r2SCAN run on SmPt4Al6 intermetallic [P-6m2], Mg interstitial defect (Mg_i) (remark: with one Al atom pushed out of its site, with the framework broken) finished: binding energy of a single interstitial Mg atom = -2.75 eV
r²SCAN+rVV10 run on Zn4CdTe4Se [Imm2], Mg interstitial defect (Mg_i) (remark: with one Zn atom pushed out of its site, with the framework broken) finished: binding energy of a single interstitial Mg atom = -1.24 eV